Task: estimate the r²SCAN result for orthorhombic strontium monouranate.
Answer: Vzz(Sr) -1.05 ×10²¹ V/m², Sr-site field-gradient asymmetry parameter 0.91, magnitude of the Sr quadrupole coupling constant 7.77 MHz, max. NQR freq. (Sr) 1.20 MHz, Vzz(U) 53.0 ×10²¹ V/m² and U-site field-gradient asymmetry parameter 0.41

Task: estimate the r2SCAN+U result for FrNiTiOF5 (space group Imma).
Answer: Vzz(Ti) -11.4 ×10²¹ V/m², Ti-site field-gradient asymmetry parameter 0.00, magnitude of the Ti quadrupole coupling constant 68.2 MHz, max. NQR freq. (Ti) 14.6 MHz, Vzz(O) 0.171 ×10²¹ V/m² and O-site field-gradient asymmetry parameter 0.12

Task: estimate the r2SCAN+rVV10 result for AgInAlSe₄ (space group I4̄).
Answer: Vzz(Ag) -0.79 ×10²¹ V/m², Ag-site field-gradient asymmetry parameter 0.00, Vzz(In) -4.47 ×10²¹ V/m², In-site field-gradient asymmetry parameter 0.00, magnitude of the In quadrupole coupling constant 83.5 MHz and max. NQR freq. (In) 13.9 MHz

Q: What does r2SCAN+rVV10 give for GaSn2Bi (space group P4/mmm)?
A: The Vzz(Bi) is 10.9 ×10²¹ V/m², the Bi-site field-gradient asymmetry parameter is 0.00, the magnitude of the Bi quadrupole coupling constant is 111 MHz and the max. NQR freq. (Bi) is 18.6 MHz.

Q: What does r2SCAN+rVV10 give for In₄GaBi₂ (space group Cmmm)?
A: The Vzz(Ga) is -1.33 ×10²¹ V/m², the Ga-site field-gradient asymmetry parameter is 0.12, the magnitude of the Ga quadrupole coupling constant is 5.51 MHz, the max. NQR freq. (Ga) is 2.76 MHz, the Vzz(Bi) is 15.9 ×10²¹ V/m² and the Bi-site field-gradient asymmetry parameter is 0.80.

Q: What does r2SCAN+rVV10 give for Y4AlAt5 (space group C2/m)?
A: The Vzz(Al) is -0.56 ×10²¹ V/m², the Al-site field-gradient asymmetry parameter is 0.53, the magnitude of the Al quadrupole coupling constant is 1.97 MHz and the max. NQR freq. (Al) is 0.565 MHz.

Q: What does r²SCAN give for La₂Rh₃CuSn₄ (space group P4̄m2)?
A: The Vzz(La) is 4.99 ×10²¹ V/m², the La-site field-gradient asymmetry parameter is 0.58, the magnitude of the La quadrupole coupling constant is 24.8 MHz, the max. NQR freq. (La) is 5.14 MHz, the Vzz(Cu) is 1.33 ×10²¹ V/m² and the Cu-site field-gradient asymmetry parameter is 0.00.

Q: What does r2SCAN+rVV10 give for Eu₂PBr (space group R3̄m)?
A: The Vzz(Br) is -2.08 ×10²¹ V/m², the Br-site field-gradient asymmetry parameter is 0.00, the magnitude of the Br quadrupole coupling constant is 15.5 MHz and the max. NQR freq. (Br) is 7.76 MHz.

Q: What does r2SCAN+U+rVV10 give for FrNaFe₂Cl₈ (space group C2/m)?
A: The Vzz(Fr) is 17.5 ×10²¹ V/m², the Fr-site field-gradient asymmetry parameter is 0.92, the Vzz(Na) is -0.30 ×10²¹ V/m², the Na-site field-gradient asymmetry parameter is 0.28, the magnitude of the Na quadrupole coupling constant is 0.757 MHz and the max. NQR freq. (Na) is 0.383 MHz.

Task: estimate the r2SCAN+rVV10 result for SrAg₂MgCl₆ (space group R3).
Answer: Vzz(Sr) 0.72 ×10²¹ V/m², Sr-site field-gradient asymmetry parameter 0.00, magnitude of the Sr quadrupole coupling constant 5.31 MHz, max. NQR freq. (Sr) 0.885 MHz, Vzz(Mg) -0.009 ×10²¹ V/m² and Mg-site field-gradient asymmetry parameter 0.00

Task: estimate the r2SCAN+U result for MgMn₂Sb₄O₁₂ (space group P1).
Answer: Vzz(Mg) 1.71 ×10²¹ V/m², Mg-site field-gradient asymmetry parameter 0.92, magnitude of the Mg quadrupole coupling constant 8.21 MHz and max. NQR freq. (Mg) 2.20 MHz

Q: What does r²SCAN give for V₆IrAl (space group Pm3̄)?
A: The Vzz(V) is -2.71 ×10²¹ V/m², the V-site field-gradient asymmetry parameter is 0.47, the magnitude of the V quadrupole coupling constant is 3.41 MHz, the max. NQR freq. (V) is 0.713 MHz, the Vzz(Ir) is 0.00 ×10²¹ V/m² and the Vzz(Al) is 0.00 ×10²¹ V/m².

Task: estimate the r2SCAN+rVV10 result for BaRhBi (space group C2/m).
Answer: Vzz(Ba) -8.63 ×10²¹ V/m², Ba-site field-gradient asymmetry parameter 0.23, magnitude of the Ba quadrupole coupling constant 49.3 MHz, max. NQR freq. (Ba) 24.9 MHz, Vzz(Rh) -6.81 ×10²¹ V/m² and Rh-site field-gradient asymmetry parameter 0.97

Q: What does r²SCAN give for CoNi₃Cu₂ (space group P3̄m1)?
A: The Vzz(Co) is 0.26 ×10²¹ V/m², the Co-site field-gradient asymmetry parameter is 0.00, the magnitude of the Co quadrupole coupling constant is 2.66 MHz, the max. NQR freq. (Co) is 0.571 MHz, the Vzz(Ni) is -1.72 ×10²¹ V/m² and the Ni-site field-gradient asymmetry parameter is 0.56.

Q: What does r2SCAN+rVV10 give for LaAuSb₂ (space group I4/mmm)?
A: The Vzz(La) is 1.40 ×10²¹ V/m², the La-site field-gradient asymmetry parameter is 0.00, the magnitude of the La quadrupole coupling constant is 6.99 MHz and the max. NQR freq. (La) is 1.50 MHz.

Task: estimate the r²SCAN result for TaNiRhIr (space group Pmmm).
Answer: Vzz(Ta) 5.37 ×10²¹ V/m², Ta-site field-gradient asymmetry parameter 0.81, magnitude of the Ta quadrupole coupling constant 412 MHz, max. NQR freq. (Ta) 82.0 MHz, Vzz(Ni) -0.50 ×10²¹ V/m² and Ni-site field-gradient asymmetry parameter 0.67